Calculated properties

r2SCAN+rVV10 gives a two-dimensional (2D) nanosheet of MgMn2O8 (P-3m1, No. 164) (2-layer stack) an electron affinity (EA) of 6.81 eV.

DFT (LDA) predicts that Ta4N5 (I4/m) has a density of states within about 0.4 eV of the Fermi energy of 0.196 states/eV per atom.

DFT-PBEsol predicts that Sn substituting for Ti in a sheet of HfZrTi2S8 (1 in 6) has a valence band maximum below the vacuum level of 6.11 eV.

DFT-HSE06 gives the (10-10) surface of NaClF2 (R-3m) (5.4 Å film) a calculated lowest direct bandgap of 3.849 eV.

OFR2 predicts that Cr2S6Ti (C2/m, No. 12) has a density of states within about 0.4 eV of the Fermi energy of 0.501 states/eV per atom, an electron spin polarization in an energy window around E_F of 62.03 % and a largest atomic spin magnetic moment of 2.515 μB.

WC predicts that the (001) surface of LaVO4 (I41/a) (5.9 Å film) has a valence band maximum below the vacuum level of 6.63 eV.

r2SCAN+SOC predicts that the (001) surface of TaSn (P213) (5.4 Å film) has an E_vac − E_F of 4.03 eV.

HSE12s predicts that IrSnY (Pnma, No. 62) has a density of states within about 0.4 eV of the Fermi energy of 0.431 states/eV per atom.

DFT-HSE06 gives a neutral B-site vacancy in a sheet of boron monoselenide (BSe) (calculated in a cell of 36 atoms) (remark: doubtful) an E_vac − E_F of 5.46 eV.

DFT-r2SCAN gives a neutral P-site vacancy (next to 4 La and 2 Y) in LaP2Y (P4/mmm, No. 123) (32-atom host supercell, chemical potentials taken from the elemental phases) an E_form of 3.35 eV.

r2SCAN+SOC predicts that a Zn atom occupying a Mo lattice site in A15 Mo3Pt (Pm-3n, No. 223) (1/24 substitution) has a density of states within about 0.4 eV of the Fermi energy of 0.916 states/eV per atom.

DFT-HSE06 gives Al5Ca4NiO13 (P-42c, No. 112) (middle dopant–dopant configuration) a calculated widest band gap in the vicinity of the Fermi level of 3.595 eV, a calculated highest occupied to lowest unoccupied eigenvalue gap of 3.595 eV, a net spin magnetic moment per cell of 6 μB and a largest atomic spin magnetic moment of 2.089 μB.

DFT-r2SCAN predicts that a neutral Hf-site vacancy (site 2 of 3) in Hf5N8Sc3 (R-3m, No. 166) (32-atom host supercell, chemical potentials taken from the elemental phases) has an E_form of 2.70 eV.

DFT (LDA) gives BaIrPtS5O (P1) a magnetic moment per atom of 0.03 Bohr magnetons per atom.

DFT-r2SCAN gives the CoMgO6Y2 (11-20) surface (R-3, No. 148) (10.8 Å thick) a valence band maximum below the vacuum level of 6.01 eV.

r2SCAN+D4 predicts that Ba8Ga2Zn (C2/m, No. 12) has a ΔH_f of -0.18 eV atom⁻¹.

PET-OMAD-S+D3(BJ) (machine-learned potential) predicts that a Br atom occupying a S lattice site in germanium disulfide (GeS2) (P4_2/nmc, No. 137) (1/16 substitution) has a substitution energy E_sub of 0.50 eV.

PBEsol+DMFT predicts that Rh3Ru5 (P2/m, No. 10) has a largest lasting magnetic moment of any d shell in the paramagnetic regime of 0.142 μB, a max. instantaneous d moment of 1.614 μB and a quasiparticle mass enhancement of 1.218.

DFT (LDA) gives neutral interstitial Ag in Ag4As3Ba2Bi (P-4m2, No. 115) (calculated in a cell of 30 atoms) a density of states within about 0.4 eV of the Fermi energy of 0.230 states/eV per atom.

DFT-HSE06 gives the (001) surface of Pt8Te (I4/mmm) (5.9 Å film) an E_vac − E_F of 5.47 eV.

r2SCAN+rVV10 gives an As atom occupying a S lattice site (site 2 of 3) in a sheet of MoS3SeW (5.56% As-doped) (remark: doubtful) an E_vac − E_F of 5.70 eV.

DFT-PBEsol gives a neutral Hf vacancy (13-fold site) in Hf6MnSn2 (P-62m) (27-atom cell, from the pure elements) an E_form of 2.35 eV.

DFT-PBEsol predicts that a neutral Au-site vacancy in AuNi2Zn (P4/mmm, No. 123) (calculated in a cell of 32 atoms) has an average outward displacement of the defect's nearest neighbors of -0.079 Å and a maximum host-atom displacement Δr_max of 0.086 Å.

DFT-r2SCAN predicts that the AuHfIn (11-20) surface (P-6m2, No. 187) (4.7 Å thick) (remark: doubtful) has a density of states within about 0.2 eV of the Fermi energy of 0.928 states/eV per atom.